First-principles data

When B6As5N [P31m, No. 157] is calculated with GGA-PBE, the energy of formation is 0.00 eV/atom.
We ran GGA-PBE on K3SbTe4 [R3c, No. 161] (-2.4% strain along the [11-20] axis, no transverse cell relaxation) and found that its calculated smallest direct gap is 0.347 eV.
We ran DFT-LDA on ringwoodite (magnesium orthosilicate) (-0.8% [110] uniaxial strain) and found that its mean electron mass is 0.40 m_e.
We ran GGA-PBE on Ba2ZrTiO6 [Fm-3m, No. 225] (remark: doubtful: it includes the strain energy of another functional's geometry) and found that its energy of formation is -3.15 eV/atom.
We ran PBE+D3 on BaSnO2S [P4/mmm] (at 8 GPa) (remark: doubtful) and found that its density of states within about 0.2 eV of the Fermi level is 0.054 states/eV per atom.
When AlN [Fm-3m] (+2% uniaxial strain along [111], other dimensions held) is calculated with MEAM (force field), the lowest optical phonon at the zone centre (negative if imaginary) is 396.9 cm⁻¹.
We ran rev-vdW-DF2 on Ge4SSe2Te [Pm, No. 6] ((001) biaxial strain, ε = -1%) and found that its volume is 23.9 Å³/atom.
When PtCu3Sn4 [P2/m, No. 10] ((010) biaxial strain, ε = -2%) is calculated with DFT-LDA, the calculated band gap is 0.00 eV.
We ran rev-vdW-DF2 on GeBi2Sb2Te7 [P-3m1, No. 164] ((0001) biaxial strain, ε = -1%) and found that its lattice constant a is 4.304 Å, its lattice constant c is 24.05 Å, its density is 7.005 g/cm³, its mean distance to the nearest neighbour is 3.044 Å, its shortest distance from Te to its first shell of neighbours is 2.996 Å and its longest distance from Te to its first shell of neighbours is 3.260 Å.
When InGa2AlSb4 [Cm] is calculated with SevenNet-0 (machine-learned potential), the energy of formation is -0.14 eV/atom.
When ordered Hf0.5Zr0.5Se2 [P-3m1, No. 164] ((0001) biaxial strain, ε = -1%) is calculated with PET-OMAD-S+D3(BJ) (machine-learned potential), the lowest optical phonon at the zone centre (negative if imaginary) is 36.54 cm⁻¹.
When Sn2GeSiO8 [Pm, No. 6] ((001) biaxial strain, ε = +0.5%) is calculated with PBE+D3(BJ), the volume is 10.7 Å³/atom.
When TaCuS2 [P63mc, No. 186] ((0001) biaxial strain, ε = +3%) is calculated with GGA-PBE, the energy relative to the unstrained cell is 16.94 meV/atom and the mean in-plane stress, positive in tension is 5.472 GPa.
When Pt2Co2GeSi3 [Pm, No. 6] is calculated with WC, the density of states within about 0.2 eV of the Fermi level is 0.199 states/eV per atom.
We ran GGA-PBEsol on CaLaScO4 [I4mm, No. 107] (remark: doubtful) and found that its hole mass (harmonic mean over directions) is 1.339 m_e.
When ordered Sc0.25In0.75N [Pm-3m, No. 221] ((001) biaxial strain, ε = -4.5%) is calculated with MACE-MPA-0+D3(BJ) (machine-learned potential), the energy relative to the unstrained cell is 62.60 meV/atom and the mean in-plane stress, positive in tension is -19.84 GPa.
When Ag4PdCuSn2 [Pm, No. 6] is calculated with GGA-PBEsol, the shortest distance from Sn to its first shell of neighbours is 2.807 Å and the longest distance from Sn to its first shell of neighbours is 3.014 Å.
When W2Mo5N7 [P-6m2, No. 187] ((0001) biaxial strain, ε = +3%) is calculated with PET-MAD-S 1.6 (machine-learned potential), the volume is 10.5 Å³/atom.
We ran SCAN on BaPbHf2O6 [Pmm2] (+0.8% uniaxial strain along [001]) and found that its mean electron mass is 0.95 m_e.
We ran rVV10 on MgHfAs2 [I-42d, No. 122] and found that its energy of formation is -0.49 eV/atom.
We ran GGA-PBE on zincblende aluminum phosphide ((001) biaxial strain, ε = +2%) and found that its volume is 21.6 Å³/atom.
We ran SCAN on Sr2HfTiO6 [Pmm2] (-1.5% biaxial strain in the (001) plane) (remark: doubtful) and found that its hole mass (harmonic mean over directions) is 1.307 m_e.
When NiAgAl2 [R-3m, No. 166] is calculated with MACE-MPA-0 (machine-learned potential), the lowest optical phonon at the zone centre (negative if imaginary) is 59.59 cm⁻¹.
We ran r²SCAN on ordered Ge0.5Si2.5N4 [I-4, No. 82] ((100) biaxial strain, ε = +3%) and found that its energy relative to the unstrained cell is 21.19 meV/atom and its mean in-plane stress, positive in tension is 11.54 GPa.
When SrAl2ZrO6 [I-42m, No. 121] is calculated with GGA-PBEsol, the volume is 10.1 Å³/atom.
When cesium hexafluoroantimonate (CsSbF6) [R-3, No. 148] is calculated with PBE+D3(BJ), the calculated band gap is 5.36 eV.
When KMoTl2F6 [Fm-3m, No. 225] is calculated with GGA-PBE, the net moment is 0.30 μB/atom.
We ran PET-OMAD-S (machine-learned potential) on Pb2CGe [P3m1] and found that its elastic constant C44 is 19.28 GPa.
When a sheet of ordered Hf0.5Zr0.5O2 is calculated with WC, the electron affinity is 3.76 eV.
When W2Ti2S7Se [Pm] is calculated with GFN1-xTB (tight binding), the density of states within about 0.4 eV of the Fermi level is 0.633 states/eV per atom.
We ran rev-vdW-DF2 on SnZnS2 [Pm, No. 6] ((010) biaxial strain, ε = -3%) and found that its calculated band gap is 0.00 eV.
We ran vdW-DF2 on B4N3P [Amm2, No. 38] and found that its lowest optical phonon at the zone centre (negative if imaginary) is 317.1 cm⁻¹.